Relaxed structures from a DFT study of interstitial C at the Si core of the 90° Shockley partial in SiC (F-43m)

They can include metastable forms and reference structures, such as a clean host or a free molecule. Learned potentials proposed many of the starting structures, and made any amorphous part.

The defect in the dipole's cell (C289Si288, charge +1, net moment 1 μB), relaxed in r2SCAN:
577
Lattice="15.0888 -15.1411 0.0158 16.9147 15.1411 -0.0209 0 0 12.3218" pbc="T T T"
C 15.721 -12.928 0.015
Si 17.47 -12.29 0.025
C 12.056 -10.411 0.018
C 17.403 -10.403 0.019
Si 13.838 -9.775 0.016
Si 19.156 -9.754 0.027
C 8.44 -7.884 0.023
C 13.822 -7.879 0.012
C 19.142 -7.88 0.017
Si 15.607 -7.254 0.01
Si 20.907 -7.255 0.018
Si 10.234 -7.233 0.024
C 20.927 -5.384 0.012
C 10.256 -5.308 0.03
Si 22.699 -4.785 0.023
Si 6.591 -4.71 0.018
Si 12.078 -4.703 0.013
C 22.752 -2.901 0.021
C 27.844 -2.913 0.006
C 6.512 -2.816 0.01
C 12.172 -2.806 0.01
Si 2.869 -2.204 0.008
C 2.649 -0.312 0.014
Si 6.032 0.364 0.017
Si 10.988 0.536 0.023
C 27.272 2.16 0.007
C 5.883 2.253 -0.003
Si 29.047 2.832 -0.002
C 18.158 4.733 -0.004
C 23.551 4.679 0.029
C 12.882 4.783 -0.002
Si 25.353 5.328 0.008
Si 14.643 5.39 -0.004
Si 19.953 5.351 0.003
C 19.965 7.249 0.002
C 9.341 7.253 -0.003
C 14.64 7.264 0.002
Si 11.106 7.863 0.017
Si 16.403 7.891 -0.003
Si 21.753 7.878 0.009
C 11.081 9.722 0.045
C 16.361 9.777 -0.006
C 21.723 9.782 0
Si 12.827 10.361 0.004
Si 18.123 10.407 -0.008
C 18.027 12.299 -0.018
Si 14.469 12.91 -0.018
Si 23.548 2.753 0.063
Si 24.522 -2.322 0.168
C 25.057 -0.499 0.603
Si 8.898 0.589 0.963
C 26.59 -0.492 1.315
C 13.06 -12.933 1.549
C 18.291 -5.373 1.544
C 12.96 -5.348 1.549
Si 20.065 -4.755 1.548
Si 14.769 -4.729 1.543
C 20.147 -2.871 1.536
C 14.879 -2.837 1.534
Si 16.7 -2.204 1.528
Si 11.3 -2.112 1.536
C 22.171 -0.383 1.484
C 11.762 -0.255 1.518
C 16.959 -0.319 1.504
Si 13.527 0.348 1.523
Si 18.774 0.309 1.486
Si 30.181 0.314 1.51
C 3.287 2.214 1.546
C 13.665 2.238 1.528
C 18.969 2.197 1.52
C 8.494 2.345 1.456
Si 20.801 2.801 1.529
Si 15.444 2.858 1.53
Si 10.24 2.986 1.516
C 15.504 4.743 1.536
C 20.848 4.704 1.541
C 26.245 4.668 1.543
C 10.235 4.822 1.533
Si 6.711 5.384 1.543
Si 12.006 5.402 1.539
Si 17.281 5.368 1.536
C 17.289 7.258 1.538
Si 13.753 7.883 1.544
Si 19.066 7.882 1.54
C 13.714 9.757 1.546
C 19.028 9.777 1.536
Si 15.462 10.399 1.535
Si 20.803 10.406 1.539
C 15.371 12.284 1.523
Si 17.11 12.929 1.523
C 16.906 14.821 1.515
Si 14.822 -12.296 1.555
C 14.742 -10.406 1.554
C 20.051 -10.4 1.559
Si 11.13 -9.8 1.56
Si 16.51 -9.774 1.556
C 11.126 -7.878 1.562
C 16.492 -7.887 1.55
C 21.782 -7.897 1.555
Si 18.263 -7.256 1.553
Si 23.547 -7.29 1.554
Si 7.539 -7.243 1.564
Si 12.927 -7.25 1.553
C 23.541 -5.445 1.559
C 7.531 -5.313 1.558
Si 25.29 -4.835 1.624
Si 9.333 -4.637 1.554
C 3.798 -2.839 1.554
C 9.324 -2.653 1.553
Si 21.923 -2.273 1.551
Si 26.963 -2.327 1.553
Si 5.57 -2.197 1.561
C 5.327 -0.303 1.587
Si 3.491 0.326 1.565
Si 26.271 2.727 1.553
Si 5.022 2.863 1.552
Si 22.655 5.321 1.568
C 22.662 7.242 1.552
C 11.994 7.258 1.553
C 25.261 -2.993 1.713
C 24.387 2.106 1.655
Si 23.92 0.232 1.866
C 9.197 -0.019 2.645
C 19.549 -0.337 3.05
C 29.282 -0.335 3.008
Si 21.343 0.267 3.015
Si 27.403 0.266 2.961
Si 10.946 0.444 3.023
C 15.728 -12.93 3.092
Si 17.48 -12.295 3.098
C 12.052 -10.419 3.094
C 17.404 -10.411 3.094
Si 13.835 -9.78 3.092
Si 19.159 -9.776 3.094
C 8.438 -7.885 3.104
C 13.821 -7.884 3.091
C 19.136 -7.901 3.09
Si 15.606 -7.256 3.088
Si 20.898 -7.282 3.091
Si 10.228 -7.223 3.098
C 15.642 -5.365 3.082
C 20.903 -5.424 3.087
C 10.241 -5.28 3.097
Si 22.668 -4.847 3.092
Si 6.599 -4.707 3.101
Si 12.072 -4.696 3.083
Si 17.429 -4.737 3.082
C 22.674 -3.022 3.087
C 27.847 -2.9 3.1
C 6.532 -2.806 3.101
C 12.156 -2.8 3.071
C 17.532 -2.849 3.073
Si 2.86 -2.214 3.092
Si 14.029 -2.184 3.07
Si 19.325 -2.225 3.073
C 2.643 -0.321 3.087
C 14.343 -0.304 3.057
Si 0.834 0.32 3.073
Si 16.133 0.325 3.056
Si 6.179 0.356 3.136
C 5.919 2.23 3.087
C 16.297 2.213 3.067
C 21.662 2.154 3.093
C 27.247 2.165 3.065
C 11.053 2.316 3.063
Si 18.096 2.839 3.066
Si 29.035 2.821 3.063
Si 7.646 2.867 3.072
Si 12.825 2.894 3.068
C 7.608 4.747 3.073
C 18.161 4.731 3.074
C 23.547 4.678 3.13
C 12.865 4.764 3.078
Si 19.955 5.347 3.081
Si 25.352 5.325 3.091
Si 9.352 5.405 3.077
Si 14.633 5.378 3.076
C 19.966 7.247 3.081
C 9.339 7.255 3.083
C 14.633 7.255 3.082
Si 11.109 7.854 3.1
Si 16.398 7.886 3.079
Si 21.754 7.877 3.089
C 11.089 9.704 3.128
C 16.356 9.772 3.076
C 21.726 9.783 3.082
Si 12.825 10.363 3.093
Si 18.118 10.401 3.075
C 18.021 12.291 3.066
Si 14.464 12.918 3.055
Si 8.347 -2.136 3.163
Si 23.536 2.754 3.185
Si 24.355 -2.348 3.265
C 8.008 -0.269 3.469
C 23.845 -0.515 3.729
C 22.306 -0.504 4.401
C 26.736 -0.379 4.546
C 11.726 -0.276 4.547
C 13.043 -12.937 4.623
Si 14.813 -12.3 4.627
C 14.737 -10.409 4.632
C 20.051 -10.4 4.631
Si 11.149 -9.778 4.635
Si 16.506 -9.777 4.63
C 11.136 -7.866 4.633
C 16.489 -7.89 4.628
C 21.784 -7.898 4.629
Si 18.259 -7.26 4.625
Si 23.548 -7.285 4.641
Si 7.54 -7.243 4.647
Si 12.931 -7.243 4.628
C 18.286 -5.381 4.622
C 23.543 -5.431 4.645
C 7.535 -5.312 4.644
C 12.962 -5.343 4.62
Si 20.059 -4.77 4.622
Si 14.769 -4.727 4.62
C 20.134 -2.897 4.616
C 3.791 -2.845 4.636
C 14.876 -2.836 4.611
Si 21.905 -2.33 4.608
Si 26.958 -2.271 4.63
Si 5.559 -2.198 4.64
Si 16.696 -2.204 4.612
Si 11.304 -2.134 4.611
C 5.29 -0.307 4.637
C 16.939 -0.318 4.609
Si 3.477 0.323 4.621
Si 13.505 0.339 4.583
Si 18.746 0.313 4.596
Si 30.152 0.31 4.567
C 3.287 2.214 4.619
C 13.653 2.228 4.606
C 18.953 2.202 4.611
Si 20.78 2.815 4.618
Si 26.342 2.806 4.638
Si 5.023 2.863 4.62
Si 15.436 2.852 4.607
Si 10.215 2.957 4.613
C 15.498 4.738 4.615
C 20.84 4.714 4.626
C 26.281 4.711 4.626
C 10.226 4.801 4.613
Si 6.714 5.379 4.61
Si 11.996 5.39 4.622
Si 17.278 5.364 4.616
C 11.99 7.248 4.637
C 22.66 7.249 4.635
C 17.286 7.253 4.619
Si 13.75 7.875 4.624
Si 19.064 7.877 4.621
C 13.714 9.746 4.626
C 19.025 9.772 4.617
Si 15.459 10.397 4.615
Si 20.8 10.402 4.62
C 15.365 12.286 4.601
Si 17.104 12.928 4.601
C 16.886 14.821 4.575
Si 25.299 -4.825 4.683
Si 9.345 -4.645 4.653
C 25.276 -2.974 4.738
C 9.355 -2.678 4.681
C 24.561 2.14 4.74
C 8.477 2.313 4.672
Si 22.648 5.332 4.651
Si 24.99 0.258 4.951
Si 8.674 0.485 5.066
Si 21.516 0.257 6.044
Si 10.877 0.483 5.996
C 12.171 -2.81 6.145
Si 14.023 -2.194 6.148
Si 19.336 -2.224 6.147
C 14.286 -0.31 6.141
C 19.636 -0.342 6.095
C 29.363 -0.338 6.124
Si 0.812 0.32 6.144
Si 16.094 0.323 6.142
Si 27.568 0.265 6.08
C 16.281 2.211 6.15
C 21.694 2.154 6.135
C 11.058 2.327 6.144
Si 18.085 2.84 6.149
Si 12.821 2.893 6.147
C 18.02 12.294 6.148
Si 14.468 12.908 6.143
C 15.717 -12.928 6.166
Si 17.467 -12.289 6.166
C 12.056 -10.411 6.176
C 17.401 -10.403 6.168
Si 13.837 -9.776 6.173
Si 19.155 -9.756 6.161
C 8.441 -7.886 6.186
C 13.821 -7.879 6.17
C 19.141 -7.881 6.163
Si 15.607 -7.254 6.167
Si 20.908 -7.259 6.165
Si 10.235 -7.238 6.175
C 15.64 -5.363 6.162
C 20.927 -5.386 6.166
C 10.258 -5.318 6.171
Si 22.699 -4.786 6.182
Si 6.59 -4.712 6.182
Si 12.079 -4.707 6.16
Si 17.43 -4.737 6.16
C 22.752 -2.902 6.182
C 27.843 -2.915 6.167
C 6.509 -2.818 6.186
C 17.535 -2.848 6.153
Si 2.859 -2.207 6.173
Si 8.295 -2.145 6.238
C 2.623 -0.315 6.155
Si 6.01 0.352 6.205
C 5.878 2.245 6.179
C 27.272 2.159 6.167
Si 23.548 2.752 6.225
Si 29.046 2.832 6.156
Si 7.587 2.943 6.175
C 18.154 4.73 6.158
C 23.551 4.678 6.192
C 7.582 4.791 6.167
C 12.863 4.759 6.158
Si 19.951 5.349 6.164
Si 25.353 5.327 6.17
Si 9.348 5.393 6.159
Si 14.629 5.376 6.157
C 9.34 7.244 6.164
C 19.963 7.247 6.164
C 14.632 7.253 6.164
Si 11.104 7.856 6.18
Si 16.397 7.885 6.159
Si 21.751 7.876 6.171
C 11.079 9.717 6.208
C 16.356 9.772 6.157
C 21.721 9.779 6.164
Si 12.825 10.358 6.165
Si 18.118 10.403 6.156
Si 24.522 -2.323 6.329
C 7.755 -0.296 6.457
C 25.058 -0.499 6.764
C 26.592 -0.492 7.476
C 22.173 -0.384 7.646
C 11.576 -0.267 7.61
Si 18.765 0.308 7.65
C 13.057 -12.933 7.708
Si 14.818 -12.295 7.71
C 14.741 -10.405 7.712
C 20.029 -10.363 7.703
Si 11.132 -9.802 7.719
Si 16.509 -9.773 7.71
C 11.128 -7.882 7.717
C 16.492 -7.886 7.708
C 21.774 -7.875 7.709
Si 18.263 -7.256 7.706
Si 23.546 -7.286 7.713
Si 7.541 -7.242 7.728
Si 12.927 -7.25 7.712
C 18.291 -5.374 7.701
C 23.54 -5.442 7.72
C 7.542 -5.308 7.719
C 12.958 -5.345 7.707
Si 20.065 -4.756 7.704
Si 9.358 -4.678 7.704
Si 14.768 -4.729 7.702
C 20.148 -2.872 7.695
C 3.803 -2.829 7.723
C 9.397 -2.755 7.684
C 14.871 -2.837 7.694
Si 21.923 -2.273 7.711
Si 26.963 -2.327 7.714
Si 5.572 -2.153 7.731
Si 11.291 -2.152 7.665
Si 16.694 -2.208 7.69
C 5.189 -0.272 7.736
C 16.938 -0.322 7.671
Si 3.413 0.339 7.712
Si 13.43 0.343 7.654
Si 30.177 0.314 7.668
C 3.251 2.228 7.699
C 13.636 2.223 7.686
C 18.964 2.196 7.682
C 8.428 2.333 7.74
Si 26.273 2.726 7.714
Si 15.425 2.848 7.688
Si 20.799 2.8 7.69
Si 4.968 2.916 7.689
Si 10.201 2.909 7.699
C 15.492 4.734 7.697
C 20.848 4.705 7.702
C 26.246 4.666 7.704
C 10.215 4.769 7.701
Si 22.655 5.322 7.73
Si 6.691 5.417 7.69
Si 11.987 5.374 7.701
Si 17.275 5.365 7.697
C 11.985 7.238 7.715
C 22.665 7.246 7.714
C 17.287 7.255 7.7
Si 13.745 7.871 7.705
Si 19.067 7.884 7.701
C 13.709 9.748 7.708
C 19.032 9.779 7.699
Si 15.458 10.394 7.697
Si 20.809 10.418 7.701
C 15.366 12.281 7.685
Si 17.103 12.929 7.685
C 16.897 14.822 7.671
Si 25.29 -4.834 7.785
C 24.388 2.106 7.817
C 25.262 -2.993 7.874
Si 23.922 0.232 8.027
Si 8.164 0.533 8.013
Si 27.404 0.267 9.123
Si 15.608 -7.256 9.249
Si 20.892 -7.266 9.249
C 15.641 -5.365 9.244
C 20.901 -5.413 9.247
Si 12.072 -4.698 9.246
Si 17.43 -4.74 9.242
C 22.675 -3.018 9.247
C 17.531 -2.852 9.233
C 12.147 -2.79 9.235
Si 14.011 -2.19 9.23
Si 19.324 -2.228 9.233
C 14.255 -0.304 9.208
C 19.548 -0.34 9.208
C 29.283 -0.334 9.171
Si 0.81 0.323 9.237
Si 16.091 0.325 9.211
Si 21.343 0.266 9.175
Si 10.89 0.363 9.217
Si 5.974 0.532 9.235
C 11.025 2.241 9.23
C 16.286 2.211 9.223
C 27.249 2.165 9.227
C 5.814 2.376 9.247
Si 18.091 2.838 9.224
Si 29.037 2.822 9.224
Si 12.803 2.862 9.231
Si 7.556 3.014 9.242
C 12.848 4.738 9.241
C 18.16 4.733 9.234
C 7.573 4.839 9.241
Si 9.346 5.411 9.236
Si 14.623 5.366 9.238
Si 19.958 5.354 9.241
C 14.628 7.245 9.243
C 9.34 7.258 9.242
C 19.975 7.261 9.241
Si 16.395 7.882 9.24
Si 21.769 7.898 9.249
C 16.355 9.769 9.237
C 21.758 9.826 9.241
Si 18.118 10.403 9.235
C 18.018 12.293 9.227
Si 14.462 12.918 9.216
C 15.714 -12.926 9.254
Si 17.459 -12.282 9.258
C 12.053 -10.417 9.256
C 17.396 -10.401 9.255
Si 13.836 -9.779 9.254
Si 19.147 -9.756 9.254
C 8.441 -7.888 9.264
C 13.821 -7.882 9.252
C 19.132 -7.888 9.25
Si 10.235 -7.235 9.26
C 10.251 -5.307 9.259
Si 22.668 -4.842 9.252
Si 6.646 -4.65 9.26
C 27.846 -2.901 9.261
C 6.642 -2.664 9.257
Si 2.853 -2.201 9.253
Si 8.599 -2.143 9.265
C 2.602 -0.309 9.252
C 9.164 -0.311 9.279
C 21.662 2.153 9.253
Si 23.537 2.754 9.345
C 23.548 4.678 9.291
Si 25.354 5.324 9.252
Si 11.108 7.853 9.26
C 11.09 9.703 9.288
Si 12.825 10.361 9.253
Si 24.356 -2.346 9.426
C 23.845 -0.513 9.89
C 22.306 -0.503 10.561
Si 8.261 0.526 10.601
C 26.737 -0.378 10.708
Si 18.74 0.313 10.749
Si 30.151 0.312 10.734
C 16.885 14.824 10.748
C 13.042 -12.935 10.788
Si 14.811 -12.298 10.795
C 14.737 -10.408 10.797
C 20.031 -10.359 10.808
Si 11.15 -9.778 10.8
Si 16.507 -9.775 10.798
C 11.136 -7.866 10.801
C 16.49 -7.889 10.793
C 21.775 -7.863 10.794
Si 18.26 -7.26 10.793
Si 23.547 -7.274 10.8
Si 7.541 -7.24 10.804
Si 12.931 -7.241 10.793
C 18.287 -5.381 10.786
C 23.544 -5.423 10.804
C 7.544 -5.305 10.802
C 12.96 -5.339 10.788
Si 20.06 -4.769 10.786
Si 25.3 -4.821 10.842
Si 9.36 -4.673 10.817
Si 14.768 -4.726 10.782
C 20.134 -2.896 10.778
C 3.811 -2.824 10.785
C 14.87 -2.834 10.771
C 9.402 -2.747 10.846
Si 21.906 -2.329 10.769
Si 26.959 -2.269 10.791
Si 5.583 -2.151 10.783
Si 16.691 -2.205 10.77
Si 11.307 -2.146 10.808
C 5.243 -0.262 10.779
C 11.653 -0.265 10.787
C 16.926 -0.319 10.754
Si 3.44 0.343 10.781
Si 13.473 0.344 10.774
C 3.257 2.23 10.786
C 13.657 2.228 10.767
C 18.951 2.202 10.768
C 8.434 2.339 10.758
Si 20.779 2.816 10.777
Si 26.343 2.807 10.8
Si 4.971 2.919 10.801
Si 10.218 2.932 10.762
Si 15.439 2.852 10.766
C 15.5 4.739 10.775
C 20.841 4.717 10.786
C 26.282 4.711 10.787
C 10.217 4.784 10.77
Si 22.649 5.335 10.81
Si 6.69 5.429 10.782
Si 11.993 5.383 10.784
Si 17.281 5.366 10.775
C 11.988 7.243 10.796
C 17.291 7.257 10.778
C 22.663 7.254 10.794
Si 13.749 7.873 10.785
Si 19.07 7.885 10.781
C 13.714 9.745 10.786
C 19.036 9.782 10.775
Si 15.459 10.398 10.775
Si 20.813 10.42 10.778
C 15.365 12.287 10.763
Si 17.103 12.931 10.763
C 25.277 -2.971 10.898
C 24.562 2.141 10.901
Si 24.99 0.259 11.112
C 7.77 -0.3 12.152
C 19.636 -0.341 12.25
Si 21.516 0.258 12.202
Si 27.568 0.265 12.244
C 15.641 -5.362 12.324
Si 17.43 -4.736 12.323
C 17.535 -2.847 12.311
Si 8.3 -2.151 12.313
Si 14.028 -2.189 12.318
Si 19.336 -2.223 12.307
C 14.314 -0.307 12.298
C 29.363 -0.337 12.289
Si 0.824 0.322 12.318
Si 16.109 0.325 12.296
C 16.29 2.214 12.308
C 21.694 2.155 12.294
C 11.11 2.383 12.298
Si 18.09 2.842 12.309
Si 12.859 2.923 12.307
Si 7.581 2.973 12.304
C 7.58 4.811 12.305
Si 9.349 5.407 12.312
